r2SCAN predicts that CoCu<sub>5</sub>Pd<sub>3</sub> [No. 44] (remark: doubtful: it includes the strain energy of another functional's geometry) has an energy of mixing from CoPd8 and CoCu8 in the I4/mmm structure of -56.83 meV/atom.